We ran PBE+D3(BJ) on an atomically thin sheet of MoSeTe (P-3m1) (2 monolayers) and found that its ionization energy is 5.38 eV. When SnHfGeSiO8 (Imm2) is calculated with HSE06@PBE, the computed band gap E_g is 3.81 eV. When an atomically thin sheet of 3R graphite (C) (3 monolayers) is calculated with LDA, the cleaving energy is 0.15 J m⁻². We ran r2SCAN on TaNb5P6(010) surface (Imm2) (5.0 Å thin film) and found that its vacuum work function is 4.61 eV.